Computed values

We ran r2SCAN+rVV10 on the reaction C8H20NSi* → CH2* + C7H18NSi* at a full inhibitor layer of butyl(dimethylamino)dimethylsilane (bound by SiMe2(nBu)(NMe2) → SiC8H20N* + ½ H2; 1.9 per nm²) on clean Ru(0001) surface (simulation cell cross-section 1.57 nm²) and found that its Bader partial charge on the reacting Si atom in the transition-state structure is 2.71 e, its Bader partial charge on the reacting C atom in the transition-state structure is -0.96 e and its Bader partial charge on the reacting N atom in the transition-state structure is -1.40 e.
We ran transition-state theory on ωB97M-V//r2SCAN+rVV10 on the reaction O-H* + Hf(NEtMe)4 → O-Hf(NEtMe)3* + HNEtMe (Hf(NEtMe)4 = tetrakis(ethylmethylamido)hafnium) at a full inhibitor layer of ethanol (bound by EtOH + OH* → C2H5O* + H2O; 5.9 per nm²), less one molecule per cell, on amorphous HfO2 with 6.7 OH per nm² (1.19 nm² cell, gas at 10 Pa) (remark: not checked against measurements; crowded by its periodic images; one patch of a glass that a learned potential made; with estimated vibrations) and found that its log₁₀ of the net reaction rate per surface site (s⁻¹) at 150 °C, side reactions ignored is -20.4, its log₁₀ of the net reaction rate per surface site (s⁻¹) at 250 °C, side reactions ignored is -17.9 and its log₁₀ of the net reaction rate per surface site (s⁻¹) at 350 °C, side reactions ignored is -16.2.
We ran r2SCAN+rVV10 on the reaction O-[C3H9Si]* + Cu(hfac)2 → O-Cu(hfac)* + [C3H9Si]hfac (Cu(hfac)2 = bis(hexafluoroacetylacetonato)copper) at a full inhibitor layer of (dimethylamino)trimethylsilane (bound by SiMe3(NMe2) + H* → SiC3H9* + C2H7N; 0.7 per nm²) on methylated amorphous SiO2 as a model for SiOCH, with 2.8 Si–CH3 nm⁻² and 1.4 OH nm⁻² (simulation cell cross-section 1.45 nm²) (remark: not checked against measurements; one patch of a glass that a learned potential made; the slab may have a lower form) and found that its reaction energy from the separated reactants to the adsorbed products is 0.19 eV and its reaction energy to the fully separated products, referenced to the separated reactants is 1.31 eV.
When the reaction Si-H* + Ru(tmm)(CO)3 → Si-Ru(CO)3(tmm·H)* (Ru(tmm)(CO)3 = tricarbonyl(trimethylenemethane)ruthenium) on Si-H/NH-terminated β-Si3N4(0001) (6.0 and 6.0 nm⁻², respectively) (at a gas pressure of 10 Pa, in a 1.50 nm² simulation cell) is calculated with transition-state theory on HSE06-D3(BJ)//r2SCAN+rVV10 (remark: r2SCAN+rVV10 missed its lab check on sticking probabilities; from a constrained structure, not a true saddle; the product can fall back, so it assumes a further step that takes 1 s; with estimated vibrations), the log₁₀ of the net reaction rate per surface site (s⁻¹) at 150 °C, side reactions ignored is -20.8, the log₁₀ of the net reaction rate per surface site (s⁻¹) at 250 °C, side reactions ignored is -17.3, the log₁₀ of the net reaction rate per surface site (s⁻¹) at 350 °C, side reactions ignored is -16.0 and the log₁₀ of the net reaction rate per surface site (s⁻¹) at 450 °C, side reactions ignored is -15.8.
We ran transition-state theory on r2SCAN+rVV10 on the reaction Y(MeCp)3 → Y(MeCp)2* + MeCp* (Y(MeCp)3 = tris(methylcyclopentadienyl)yttrium) at a full inhibitor layer of aniline (bound by aniline → C6H6N* + ½ H2; 4.5 per nm²) on pristine (100) surface of TiN (at a gas pressure of 10 Pa, in a 1.78 nm² simulation cell) (remark: not checked against measurements; a surface atom is drawn up, over an unknown barrier; from a constrained structure, not a true saddle; its electronic state is in doubt; with estimated vibrations) and found that its log10 of the forward prefactor in s⁻¹ at 250 °C, with the adsorbed state as the initial state is 12.0 and its log10 of the first-order rate constant for reaction of the adsorbed species, in s⁻¹, at 250 °C is -37.1.
We ran transition-state theory on optB88-vdW//r2SCAN+rVV10 on the reaction [C4H11O3P]* + Mo(cht)(CO)3 → [C4H11O3P]Mo(cht)(CO)2* + CO (Mo(cht)(CO)3 = tricarbonyl(cycloheptatriene)molybdenum) at a full inhibitor layer of butylphosphonic acid (bound by BuPO3H2 → PC4H10O3* + ½ H2; 5.4 per nm²) on clean W(110) surface (at a gas pressure of 10 Pa, in a 1.48 nm² simulation cell) (remark: not checked against measurements; from a constrained structure, not a true saddle; with estimated vibrations) and found that its Arrhenius activation energy of the reaction from the adsorbed state at 250 °C is 6.10 eV, its log10 of the first-order rate constant for reaction of the adsorbed species, in s⁻¹, at 250 °C is -49.3 and its log10 of the reaction probability at 250 °C is -60.6.
When the reaction Ru(tmm)(CO)3 → Ru(CO)3* + tmm* (Ru(tmm)(CO)3 = tricarbonyl(trimethylenemethane)ruthenium) on clean Cu(110) surface (simulation cell cross-section 1.08 nm²) is calculated with optB88-vdW//r2SCAN+rVV10 (remark: r2SCAN+rVV10 missed its lab check on barriers; a higher saddle may lie on the way; crowded by its periodic images), the ETS relative to the separated reactants is -1.77 eV.
When the reaction MoCl5 → MoCl4* + Cl* at a full inhibitor layer of pinacolborane (bound by HBpin + H* → BC6H12O2* + H2; 2.7 per nm²), less one molecule per cell, on amorphous Al2O3 with 7.2 OH/nm² (at a gas pressure of 10 Pa, in a 1.11 nm² simulation cell) is calculated with transition-state theory on r2SCAN+rVV10 (remark: not checked against measurements; from a constrained structure, not a true saddle; one patch of a glass that a learned potential made; the product can fall back, so it assumes a further step that takes 1 s; the slab has a lower form; with estimated vibrations), the log₁₀ of the net reaction rate per surface site (s⁻¹) at 250 °C, side reactions ignored is -6.7, the log₁₀ of the net reaction rate per surface site (s⁻¹) at 400 °C, side reactions ignored is -8.3 and the log₁₀ of the net reaction rate per surface site (s⁻¹) at 550 °C, side reactions ignored is -9.3.